Computed values

Task: estimate the PET-MAD (a learned potential) result for the Ru (11-23) grain boundary with substitutional S at the loose site.
Answer: segregation energy per defect -1.83 eV, boundary energy 0.561 J/m² and excess volume 0.620 Å

Q: What does PET-MAD (a learned potential) give for the Mo Σ13(510) GB with interstitial C at site 1 and substitutional C at the small-volume site?
A: The segregation energy per defect is -1.33 eV, the boundary energy is -6.87e-05 J/m² and the excess volume is 0.727 Å.

Q: What does PET-MAD (a learned potential) give for a Σ17(223) grain boundary in Cu with substitutional S at the loose site?
A: The segregation energy per defect is 0.0576 eV, the boundary energy is 0.748 J/m² and the excess volume is 0.778 Å.

Q: What does PET-OMATPES (a learned potential) give for a Σ5 twist (100) grain boundary in Co, second form, with S in hole 1 and B in hole 2?
A: The segregation energy per defect is -2.48 eV, the boundary energy is -0.954 J/m² and the excess volume is 0.646 Å.

Task: estimate the PET-MAD (a learned potential) result for the Ru (10-14) grain boundary with C at interstitial site 1.
Answer: segregation energy per defect -1.26 eV, boundary energy 0.817 J/m² and excess volume 0.354 Å

Task: estimate the PET-MAD (a learned potential) result for the Rh Σ5(310) GB with S and B interstitials at sites 1 and 2, respectively.
Answer: segregation energy per defect -1.49 eV and excess volume 0.946 Å

Q: What does r2SCAN meta-GGA give for a Σ3(112) twin boundary in copper with carbon atoms occupying interstitial positions 1 and 2?
A: The segregation energy per defect is -0.197 eV, the boundary energy is 0.275 J/m² and the excess volume is 0.642 Å.

Q: What does PET-OMATPES (a learned potential) give for a Σ11(113) grain boundary in Co with S in hole 1?
A: The segregation energy per defect is -0.505 eV, the boundary energy is -0.21 J/m² and the excess volume is 1.15 Å.

Task: estimate the r²SCAN (our DFT code, relaxing) result for Σ9(221) Cu with O_i at GB sites 1 and 2 plus O_Cu at the tight GB site.
Answer: segregation energy per defect -0.86 eV, boundary energy -1.28 J/m² and excess volume 1.51 Å

Q: What does PET-MAD (a learned potential) give for a (10-11) grain boundary in Ru with O in hole 2 and C in hole 3 and O for its tight atom, in a 4-fold cell?
A: The segregation energy per defect is -0.456 eV, the boundary energy is -0.0170 J/m² and the excess volume is 0.443 Å.

Task: estimate the PET-MAD (a learned potential) result for a Σ13(510) Mo grain boundary with O at interstitial site 1 and a vacancy at the spacious site.
Answer: segregation energy per defect -1.46 eV and excess volume 1.09 Å

Q: What does r2SCAN meta-GGA give for a (11-21) grain boundary in Ru with O in hole 1 and S in hole 2?
A: The segregation energy per defect is -0.332 eV, the boundary energy is 0.512 J/m², the excess volume is 1.05 Å and the specific resistance is 1.112 fΩ m².

Task: estimate the r²SCAN (VASP, on a learned potential's structure, coarse mesh) result for the Ru (11-23) grain boundary with O at interstitial site 1.
Answer: segregation energy per defect -1.85 eV and boundary energy 0.837 J/m²

Q: What does PET-MAD (a learned potential) give for a Σ3(112) GB in W with B segregated to the large-volume substitutional site in a 4-fold supercell?
A: The segregation energy per defect is -0.0267 eV and the excess volume is 0.298 Å.

Q: What does PET-MAD (a learned potential, grain ang: 16, relaxed ang: 11) give for the Σ13(320) boundary of Mo with S segregated to both the spacious and the compact substitutional site?
A: The segregation energy per defect is -1.79 eV, the boundary energy is 0.0817 J/m² and the excess volume is 0.914 Å.

Q: What does PET-MAD (a learned potential) give for the Σ3 twist (110) molybdenum grain boundary with interstice 1 occupied by B and interstice 2 by N?
A: The segregation energy per defect is -1.14 eV, the boundary energy is -1.08 J/m² and the excess volume is 0.451 Å.